Calculated properties

Crystal & Space group & experiment & Method & Result \\
\hline
AlB$_{2}$P$_{3}$ & P3m1, no. 156 & - & DFT (r2SCAN) & lowest optical phonon at the zone centre (negative if imaginary) 123.5 cm⁻¹ \\
LiIO$_{3}$ & Pmn2$_{1}$, no. 31 & LiIO3 (P63): formation enthalpy -120.31 kcal/mol (298 K) & DFT-PBEsol & formation energy -1.04 eV/atom \\